short-circuited W(110)/Pca2_1-HfO2(001)/W(110) heterostructure, thickness 8 cation planes, bcc W matched in-plane to the film, ideal abrupt single-domain model, P measured from the cubic fluorite reference, per outermost cation at the top interface 1/2 O taken out and 1/2 N put in, P directed at the top interface / RPBE on r2SCAN+rVV10 geometries (remark: not checked against measurements) / shift of the top interface's electron barrier from the stoichiometric interface's: -0.90 eV